With HSE06-D3(BJ)//r2SCAN+rVV10, we obtain for the etch step (*N)SiF3 + HF(g) + H2O(g) → *NH + H2O(g) + SiF4(g) (HF breaking the last Si-N back bond, with H2O as the proton's relay; once the site has reacted with 2 HF; the site also has a dative bond to *NH2) on β-Si3N4(10-10) with 4.5 NH2 and 4.5 NH per nm² (1.32 nm² cell) a calculated pre-reaction bandgap of the thin slab with surface states of 4.70 eV, an E<sub>HOMO</sub> (slab, before reaction, vs. vacuum) of -5.64 eV, a vacuum-aligned LUMO level of the starting slab of -0.94 eV, a calculated thin-slab band gap including surface states after the reaction step and removal of any gaseous product of 4.58 eV, an E<sub>HOMO</sub> of the reacted slab (E<sub>vac</sub> = 0, any gas product removed) of -5.45 eV and a position of the slab's lowest empty electronic level after the step and loss of any gaseous product (vacuum level set to zero) of -0.87 eV.